formula, case, functional, remark, result
Ge-H oxidation of the Ge model cluster Ge(GeH3)3-H by ClO⁻(aq), "3 further explicit waters, etchant at 1 mol/L, one-step oxidation", PBE0-D3(BJ)/SMD//B3LYP-D4, "this method missed its lab check; the change with temperature is unreliable; B3LYP-D4 and ωB97M-V disagree, so the saddle may be misplaced; only the oxidant's O transfer was searched, and its Cl transfer may be much faster; ωB97M-V's barriers for Ge and SiGe are far above those from measured etch rates", log10 of the Eyring rate constant per bond (s⁻¹) at 80 °C and 1 M etchant -0.9
the reaction Mo((CH3)3CN)2(N(CH3)2)2* → Mo(CH3C(CH2)(CH3)N)((CH3)3CN)(N(CH3)2)2* + H* on Si-terminated Mo5Si3(110), -, RPBE//rev-vdW-DF2, this method puts whole depositions too far uphill, ΔE_rxn (species adsorbed separately) 1.19 eV
m-hafnium oxide, "palladium atom occupying a hafnium lattice site, charge +2, spin 1, about C1 symmetry", r2SCAN on HSE06 geometries, -, total net spin on hafnium atoms -0.06 electrons; total net spin on oxygen atoms 1.94 electrons; total net spin on palladium atoms 0.12 electrons
CNH2* → CNH* + H* step on a θ-CuAl2(101) slab with mixed Al/Cu termination, -, rev-vdW-DF2, -, "N-H bond length in the transition state (breaking bond) 1.61 Å; ν‡ (magnitude of the imaginary frequency, fixed slab) 1074 cm^-1; net charge on the adsorbate at the saddle point (Bader partitioning) -2.56 e; change in forward activation energy on including zero-point energy -0.22 eV"
H-terminated Ge(100)-(2×1) (one H per dimer atom), "etch step (*Ge)2(*GeH)Ge(OCH3) + HCl(g) → (*Ge)2GeCl(OCH3) + *GeH2 (HCl breaking the Ge-Ge dimer bond), 1.28 nm² cell", r2SCAN+rVV10, not checked against measurements, ΔE (separated reactants → product) -0.69 eV
amorphous In-Ga-Zn oxide (In:Ga:Zn = 3:1:2), "O atom (neighbours Ga at 1.86 Å (which has 4 O), Ga at 1.88 Å (4 O), Ga at 1.89 Å (3 O); 3.09 Å from the defect) at an O vacancy with one H 3.6 Å away (charge 0; as H on metal; the missing O was bonded to 3 In and 1 Ga; the metals nearest to the vacant site are Zn at 1.7 Å, Ga at 1.8 Å, In at 2.5 Å, Zn at 2.9 Å and Zn at 3.5 Å)", r2SCAN, not checked against measurements; a learned potential made the glass; this form is never the stable one in HSE06, oxygen-17 isotropic hyperfine coupling (HFC) -62.5 MHz; smallest-magnitude principal value of the ¹⁷O hyperfine tensor -53.2 MHz; ¹⁷O hyperfine principal value (intermediate in magnitude) -53.6 MHz; ¹⁷O hyperfine principal value (largest in magnitude) -80.6 MHz
Ni(CO)3(ads) on NiSi2(111) with Si termination and a precoverage of 15.6 Si/nm², 1.15 nm² cell, rev-vdW-DF2, this method missed its lab check on clean surfaces, "E_form using solid Ni and CH4, H2O and H2 gases as references 5.31 eV"
tetragonal strontium titanate, "silver atom occupying a titanium lattice site, charge -2, spin 1/2, about Ci symmetry, nucleus: O with 2 Ti at 1.88 to 2.01 Å and 2 Sr at 2.57 to 2.65 Å, 5.9 Å from the atom with the most spin, mean of 2 alike", HSE06, some of the distortion may be the host's own, smallest-magnitude principal value of the ¹⁷O hyperfine tensor -1.76 MHz; intermediate-magnitude principal value of the ¹⁷O hyperfine tensor -1.82 MHz; ¹⁷O principal hyperfine coupling constant (largest in magnitude) -3.68 MHz; core spin-polarisation contribution to A_iso(¹⁷O) 0.43 MHz
"(Li, Si) co-doped layered hexagonal AlN with 2.08% Li and 4.17% Si on the cation sites, layers held flat", "stress-free, one quasi-random Al45Si2LiN48 cell", r2SCAN+rVV10, -, average volume per cation 19.29 Å³; lattice parameter ratio c/a 1.258
gaseous BF(OH2), name: aquafluoroboron, PBE0-D3(BJ)//ωB97X-D3(BJ), "not checked against measurements; the neutral has a lower form; this method's vertical and adiabatic electronic energies are in an impossible order, so at least one is poor", "EA (adiabatic, anion made up of loosely associated fragments) 2.51 eV"
clean anatase TiO2(101), "Cl atom (in ClF2; bonded to 2 F, and to O of the surface) of reacted ClF3 (split into ClF2 (on O) and F (on Ti)), coverage 0.86 per nm²", r2SCAN ΔSCF on r2SCAN+rVV10 geometries, not checked against measurements; other products may be lower, ΔBE_initial(Cl 2p3/2) vs. Cl bonded to 3 F in ClF3(g) -0.49 eV
V_P + H near the Al2O3/InP(001) interface with In termination, "2.0 Å into the InP from interface 1, the upper cation-terminated (001) face of InP against Al2O3", HSE06, one site in one model; the passivant doesn't stay bonded at the defect; includes a wider rearrangement of the stack; its depth differs with its charge; not checked against measurements, "dissociation energy for release of a free H atom, defect charge q = +2 in both initial and final states 3.32 eV"